Calculated properties

When tetragonal TaTe [P4/nmm] is calculated with r²SCAN+rVV10, the net magnetization is 0.0 Bohr magnetons per atom.